Within evGW0 from r2SCAN, InAlSe3 [#160] is found to have a minimum direct band gap (evGW0) of 2.34 eV.